DFT results

| crystal | case | functional | remark | result |
|---|---|---|---|---|
| adsorbate-free MgO(100) | ordered monolayer of the amine C12H27N (R-NH2 → RNH2*, R = dodecyl), surface density 4.55 molecules per nm², 2 in each cell | BEEF-vdW on rev-vdW-DF2 geometries | this kind of calculation missed its lab check; such changes were mostly too negative | work function change upon coating (vacuum level shift, no band bending) -1.48 eV |
| rutile SnO2, clean (110) surface | ordered monolayer of the sulfonic acid C6H6O3S (R-SO3H → RSO3* + H*, R = phenyl, H* on a surface anion), surface density 3.11 molecules per nm², 2 in each cell | optB88-vdW on rev-vdW-DF2 geometries | this kind of calculation missed its lab check; sensitive to the slab's thickness; such changes were mostly too negative | work function change upon coating (vacuum level shift, no band bending) -1.61 eV |
| rutile GeO2, clean (110) surface | ordered monolayer of the carboxylic acid C9H18O2 (R-COOH → RCOO* + H*, R = octyl, H* on a surface anion), surface density 4.2 molecules per nm², 3 in each cell | r2SCAN+rVV10 on rev-vdW-DF2 geometries | this kind of calculation missed its lab check; sensitive to the slab's thickness; such changes were mostly too negative; protons moved, so the layer isn't quite the equation's product | work function change upon coating (vacuum level shift, no band bending) -2.55 eV |
| unmodified aluminum (111) | ordered monolayer of the phosphonic acid C4H11O3P (R-PO(OH)2 → RPO3H* + ½ H2, R = butyl), surface density 4.15 molecules per nm², 2 in each cell | optB88-vdW on rev-vdW-DF2 geometries | this kind of calculation missed its lab check; such changes were mostly too negative; noisy by about 0.05 eV; a thicker slab binds a little more weakly | change in work function after coating (Δφ) -1.73 eV |
| bare w-ZnO(10-10) | ordered monolayer of the thiol C12H10S (R-SH → RS* + H*, R = biphenyl-4-yl, H* on a surface anion), surface density 2.39 molecules per nm², 2 in each cell | r2SCAN+rVV10 on rev-vdW-DF2 geometries | this kind of calculation missed its lab check; such changes were mostly too negative | work function change upon coating (vacuum level shift, no band bending) -0.62 eV |
| bare Ru(0001) | ordered monolayer of the thiol C6H5F9S (R-SH → RS* + ½ H2, R = 1H,1H,2H,2H-perfluorohexyl), 3.17 molecules per nm², 2 per cell | r2SCAN+rVV10 on rev-vdW-DF2 geometries | this kind of calculation missed its lab check; such changes were mostly too negative | change in work function after coating (Δφ) -0.14 eV |
| Al2O3(0001) (α phase, clean surface) | ordered monolayer of the carboxylic acid C7HF5O2 (R-COOH → RCOO* + H*, R = pentafluorophenyl, H* on a surface anion), surface density 2.04 molecules per nm², 2 in each cell | rev-vdW-DF2 | this kind of calculation missed its lab check; such changes were mostly too negative; a surface atom has sunk, which raises the work function, and another form may be as low | work function change upon coating (vacuum level shift, no band bending) 0.19 eV |
| bare Ta(110) | ordered monolayer of the alkyne C8H6 (R-C≡CH → RCC* + ½ H2, R = phenyl), 5.21 molecules per nm², 2 per cell | r2SCAN+rVV10 on rev-vdW-DF2 geometries | this kind of calculation missed its lab check; such changes were mostly too negative | change in work function after coating (Δφ) -0.93 eV |
| unmodified rhenium (0001) | ordered monolayer of the amine C6H7N (R-NH2 → RNH2*, R = phenyl), surface density 4.36 molecules per nm², 2 in each cell | optB88-vdW on rev-vdW-DF2 geometries | this kind of calculation missed its lab check; such changes were mostly too negative; noisy by about 0.05 eV; not every molecule is bonded to the surface | change in work function after coating (Δφ) -1.78 eV |
| bare WC(0001), ending in W | ordered monolayer of the amine C10H6F17N (R-NH2 → RNH2*, R = 1H,1H,2H,2H-perfluorodecyl), surface density 3.42 molecules per nm², 1 in each cell | BEEF-vdW on rev-vdW-DF2 geometries | this kind of calculation missed its lab check; such changes were mostly too negative | change in work function after coating (Δφ) -1.24 eV |
| unmodified titanium (0001) | ordered monolayer of the carboxylic acid C7H6O2 (R-COOH → RCOO* + ½ H2, R = phenyl), surface density 3.37 molecules per nm², 1 in each cell | optB88-vdW on rev-vdW-DF2 geometries | this kind of calculation missed its lab check; r2SCAN+rVV10's magnetism here may be an artefact; such changes were mostly too negative; noisy by about 0.05 eV; a carboxylate has bent over, and binds through its carbon too; without spin, though the layer may be magnetic | change in work function after coating (Δφ) -1.21 eV |
| clean (001) surface of monoclinic WO3 | ordered monolayer of the phosphonic acid C6H6F9O3P (R-PO(OH)2 → RPO3H* + H*, R = 1H,1H,2H,2H-perfluorohexyl, H* on a surface anion), surface density 3.69 molecules per nm², 2 in each cell | r2SCAN+rVV10 on rev-vdW-DF2 geometries | this kind of calculation missed its lab check; such changes were mostly too negative; protons moved, so the layer isn't quite the equation's product | work function change upon coating (vacuum level shift, no band bending) -0.31 eV |
| bare CoSi2(111), ending in a Si-Co-Si trilayer | ordered monolayer of the thiol C18H38S (R-SH → RS* + ½ H2, R = octadecyl), surface density 4.1 molecules per nm², 2 in each cell | r2SCAN+rVV10 on rev-vdW-DF2 geometries | this kind of calculation missed its lab check; such changes were mostly too negative | change in work function after coating (Δφ) -1.97 eV |
| bare Co(0001) | ordered monolayer of the phosphonic acid C10H6F17O3P (R-PO(OH)2 → RPO3H* + ½ H2, R = 1H,1H,2H,2H-perfluorodecyl), 3.81 molecules per nm², 2 per cell | r2SCAN+rVV10 on rev-vdW-DF2 geometries | this kind of calculation missed its lab check; such changes were mostly too negative | change in work function after coating (Δφ) -0.08 eV |
| unmodified gold (111) | ordered monolayer of the amine C18H39N (R-NH2 → RNH2*, R = octadecyl), surface density 5.49 molecules per nm², 2 in each cell | BEEF-vdW on rev-vdW-DF2 geometries | this kind of calculation missed its lab check; such changes were mostly too negative; without the herringbone reconstruction; not every molecule is bonded to the surface | change in work function after coating (Δφ) -2.06 eV |
| unmodified iridium (111) | ordered monolayer of the carboxylic acid C9H18O2 (R-COOH → RCOO* + ½ H2, R = octyl), surface density 3.93 molecules per nm², 1 in each cell | r2SCAN+rVV10 on rev-vdW-DF2 geometries | this kind of calculation missed its lab check; such changes were mostly too negative | change in work function after coating (Δφ) -2.10 eV |